With r2SCAN, we obtain for Al at the coincidence interface of Mo(110) with Ta-terminated WC-type TaN(0001) (substituting on the most compressed Mo site, one solute atom per 1.05 nm², matched at 15:14 surface cells, rotated by 0.4°, TaN strained by 1.4% and -0.7%) (remark: not checked against measurements; an idealized interface, with no sites tried inside the TaN) a segregation energy from substitutional solution in bulk molybdenum (negative when the solute is bound) of 0.18 eV.
Calculations on the reaction MoO2Cl2 → MoO2Cl* + Cl* on amorphous TiO2 with 4.1 OH per nm² (1.46 nm² cell) with r²SCAN+rVV10 (remark: one patch of a glass that a learned potential made) yield a dTS(Mo–O) of the bond formed in the reaction of 2.35 Å, a dTS(Cl–Ti) of the bond formed in the reaction of 2.38 Å, a dTS(Mo–Cl) of the bond cleaved in the reaction of 2.79 Å and a lower limit on the imaginary-mode wavenumber at the TS of 23 cm-1.
With r²SCAN+rVV10//rev-vdW-DF2, we obtain for H loss from cyclo[C(CHCH3)CHCHCHCH]* to the surface, giving cyclo[C(CHCH2)CHCHCHCH]* + H*, on Al/Ir-terminated IrAl(110) (remark: not checked against measurements) a ΔE_rxn (species adsorbed separately) of -0.53 eV.
With LAK on r²SCAN geometries, we obtain for Si3Ge:In (P-4m2, [In] = 2.5×10²⁰ cm⁻³, 0.694% of Si sites) (ordered alloy, periodic array of neutral dopants, site beside 2 Si and 2 Ge, at the undoped r2SCAN lattice, site symmetry mm2, no spin-orbit coupling) (remark: not checked against measurements; another form is close in energy, and other methods may prefer it; the Fermi level is uncertain) an energy difference between the valence band edge and the Fermi level (Ev − EF) of 0.161 eV and an E_CBM − EF of 0.991 eV.
With scalar-relativistic r²SCAN, we obtain for an isolated pair of neutral Ru and Au atoms (lowest electronic state found, classical scattering by the repulsive part of the potential, Au striking Ru at rest, by laboratory energy) (remark: not checked against measurements) a nuclear stopping power per unit atomic number density at 295 eV of 688 eV Å², a nuclear stopping power per unit atomic number density at 885 eV of 1360 eV Å², a nuclear stopping power per unit atomic number density at 2949 eV of 2700 eV Å² and a nuclear stopping power per unit atomic number density at 8846 eV of 4580 eV Å².
Calculations on CaCu5-type YCu5 (P6/mmm) with r2SCAN (remark: not checked against measurements) yield a ballistic conductance per unit area across the (0001) plane of 0.981 ×10¹⁵ S/m², a ballistic conductance per unit area across the (10-10) plane of 0.597 ×10¹⁵ S/m², a ballistic conductance per unit area across the (11-20) plane of 0.629 ×10¹⁵ S/m², a ballistic conductance per unit area across the (10-11) plane of 0.889 ×10¹⁵ S/m² and an average Sharvin conductance per unit area over all plane orientations of 0.782 ×10¹⁵ S/m².
Calculations on the gas-phase dissociative electron attachment e⁻ + InMe(OMe)2 → InMe(OMe) + OCH3⁻ with PBE0-D3(BJ)//ωB97X-D3(BJ) (remark: not checked against measurements) yield a thermochemical threshold Eth(0 K) of 1.48 eV.
Calculations on phenol adsorbed on bare Ru(0001) (intact molecule, surface coverage 0.99 nm^-2) with vdW-DF2 yield a shortest C(adsorbate)-Ru(surface) bond length of 2.37 Å.
With transition-state theory on rev-vdW-DF2//r²SCAN+rVV10, we obtain for the reaction SiH3(NiPr2) → C6H16NSi* + H* (by C-H scission; SiH3(NiPr2) = (diisopropylamino)silane) at a full inhibitor layer of butanethiol (bound by BuSH → C4H9S* + ½ H2; 6.1 per nm²) on bare Cu(111) (1.48 nm² cell, gas at 10 Pa) (remark: not checked against measurements; a surface atom is drawn up, over an unknown barrier; from a constrained structure, not a true saddle; with estimated vibrations) a log10(k/s⁻¹) from the adsorbed state at 250 °C of -34.1.
Calculations on a complex of a B dopant on a Ga site and the N self-interstitial in wurtzite GaN (charge 0, spin 1/2, about Cs symmetry, nucleus: Ga with 4 N at 1.92 to 1.94 Å, 2.97 Å from the atom with the most spin) with PBEsol on HSE06 geometries yield a CQ(⁶⁹Ga) of 11.6 MHz and a spin-up minus spin-down electron count in the atom's Voronoi cell of 0.002 electrons.
Calculations on an O atom (bonded to 3 Al at 1.76 to 1.87 Å; 2.7 Å from the defect's centre; 3.7 Å into the amorphous Al2O3 from the electrode's outer plane) at an O vacancy (1.2 Å outside the electrode's outer plane) in a stack of Mo(110)–amorphous Al2O3–Mo(110) junction with O added at an areal density of 6.2 nm⁻² with r²SCAN ΔSCF (remark: atoms' shifts narrowly missed their lab check; one small model of the interface; the stack has a lower, rebuilt form) yield a change in the same atom's O 1s binding energy on introducing the defect of 0.02 eV.
With ωB97M-V//ωB97X-D3(BJ), we obtain for [CH2ClCH2Cl]⁻ (loose complex) → H⁻ + CH2ClCHCl in the gas phase (parent molecule: 1,2-dichloroethane) (remark: not checked against measurements) a ΔE_diss(0 K) of 3.86 eV.
Calculations on a complex of a Mg dopant on a Si site and an O dopant on a N site in β-Si3N4 (P63/m) (charge -1, on the N site with 3 Si at 1.73 Å, atom: N with 2 Si at 1.65 Å and 1 Mg at 1.93 Å, 1.9 Å from the defect) with r2SCAN yield a QTAIM atomic charge of N in the ground state of -2.29 e and a change in N Bader charge relative to the perfect crystal of 0.02 e.
Calculations on substitutional P on Ni sites at the Σ3 (112)[1-10] STGB in CsCl-structured NiAl (boundary loaded with 4.98 solute atoms per nm²) with r²SCAN + Landauer transport (remark: this method missed its lab check on pure metals' clean boundaries; the solute changed the boundary's structure; may not be converged) yield a change in specific resistance relative to the clean grain boundary of 0.985 fΩ m², an area-normalized resistance of 1.28 fΩ m², a mean probability of electron backscattering at the interface of 57.2 % and an areal Landauer conductance of 0.4482 ×10¹⁵ S/m².
Calculations on Ni(acac)2 adsorbed on Ni/Si-terminated NiSi(111) precovered with 1.3 acac per nm² (1.54 nm² cell, acac: acetylacetonate) with rev-vdW-DF2 yield a q_Bader(ads) of -2.65 e, a work-function difference between the surface with and without the adsorbate of -0.88 eV and a largest harmonic frequency of the adsorbed species of 3069 cm-1.
With HSE06, we obtain for C on Al's site in α-Al2O3 (R-3c) (in its lowest form at each charge) (remark: the supercell may bias an open shell's anisotropy; a charge isn't stable at this strain; not checked against measurements) a defect level E(0/-1) − Ev, (001) biaxial strain of +2% of 4.625 eV.
With ωB97M-V/SMD//B3LYP-D4 with 12 explicit outer waters, we obtain for aqueous [Zn(C4H5NO4)(H2O)3] (octahedral, singlet, ligand bound by 1 amine N and 2 carboxyl O; ligand, in any protonation state: L-aspartate) a total intrinsic atomic orbital (IAO) charge on the outer waters of 0.05 e.
With ωB97M-V//ωB97X-D3(BJ), we obtain for gas-phase ligand exchange between Rh(CH2CHCH2)3 and BH3 to form RhH(CH2CHCH2)2 and BH2CH2CHCH2 (remark: not checked against measurements; a lower saddle may exist) a singlet TS enthalpy at 298 K with respect to the isolated reactants (step 2 of 2) of -30.0 kJ mol⁻¹.
Calculations on the gas-phase dissociation NEtMe → NEt + CH3 (parent molecule: ethylmethylaminyl radical) with CCSD(T)//ωB97X-D3(BJ) (remark: not checked against measurements) yield a ΔE_diss(0 K) of 3.09 eV.
With r2SCAN, we obtain for a Ga atom (with a share of the trapped electrons; neighbours O at 1.87, 1.93, 1.97 and 2.28 Å; nearest metal Ga at 2.51 Å; 1.59 Å from the defect) at an O vacancy (charge 0; the missing O was bonded to 1 In and 2 Ga; nearest metals Ga at 1.6 Å, Ga at 1.8 Å, In at 2.3 Å, Zn at 2.9 Å and Zn at 3.0 Å) in amorphous InGaZnO4 (remark: such values missed their lab check; a learned potential made the glass) a C_Q(⁷¹Ga) of -23.8 MHz and a quadrupole asymmetry parameter η of 0.61.
Calculations on the breakup of surface-bound C2H5 into an adsorbed C2H4 fragment and one hydrogen adatom on the scandium/silicon-terminated (010) face of ScSi (c the shortest axis, b the longest) with RPBE//rev-vdW-DF2 yield an ETS − EIS, with the adsorbed reactant as initial state of 0.80 eV.
With PBEsol ΔSCF on r²SCAN+rVV10 geometries, we obtain for a Hf atom (in Cl3Hf; bonded to 3 Cl, and to 2 O of the surface) of the adsorbed product of the step O-H* + HfCl4 → O-HfCl3* + HCl on (0001) face of low quartz (α-SiO2), terminated by geminal silanols at 9.7 per nm² (surface concentration Γ = 0.70 nm⁻²) (remark: its lab check passed, but had no case like this; its calibration, in a metal, may not carry over; the product may have lower forms; less sure for a transition metal in a compound) a Hf 4f7/2 core ionization energy (relative to the vacuum level of the surface with no adsorbate, calibrated using one experimental peak) of 22.70 eV.
With optB88-vdW//rev-vdW-DF2, we obtain for the step in which adsorbed CHCHCHCHCHO and adsorbed O react to give adsorbed CHCHCHCCHO and adsorbed OH on Ir(111) (remark: not checked against measurements) a ΔE_rxn (species adsorbed separately) of 0.06 eV.
Calculations on K2Mg5Sn3 (I4/mmm) (r2SCAN structure) with LAK yield a ballistic conductance per unit area across the (001) plane of 0.0277 ×10¹⁵ S/m², a ballistic conductance per unit area across the (100) plane of 0.176 ×10¹⁵ S/m², a ballistic conductance per unit area across the (110) plane of 0.183 ×10¹⁵ S/m², a ballistic conductance per unit area across the (101) plane of 0.172 ×10¹⁵ S/m² and a ballistic conductance per unit area across the (111) plane of 0.181 ×10¹⁵ S/m².